With HSEsol, we obtain for orthorhombic Al2In2PAsSb2 (Fmm2) (-1% strain applied along the [100] axis) a computed band gap of 0.8 eV. Calculations on CrWPt10 (I4/mmm) with HISS yield a computed band gap of 0.0 eV. Calculations on monoclinic Sc2CuPdAl2 intermetallic (C2/m) with DFT (PBEsol) yield an elastic Debye temperature of 451.1 K. Calculations on tetragonal zirconium titanium vanadium carbide (Zr2Ti3VC6) (P4/mmm) with DFT (r2SCAN) yield a volume of 11 Å³ per atom. With hybrid DFT (HSE06), we obtain for rhombohedral tin silicide (Sn3Si5) (R3m) (under an applied pressure of 8 GPa) a volume of 23 Å³ per atom. Calculations on rhombohedral calcium iron fluoride (CaFeF6) (R-3) with DFT (r2SCAN) yield a net magnetic moment of 0.5 μB per atom. With HSE03, we obtain for WTi4 (C2/m) an elastic Debye temperature of 363.9 K. Calculations on cubic molybdenum tin oxide (MoSnO4) (P2_13) with hybrid DFT (HSE06) yield a formation energy of -1.7 eV per atom.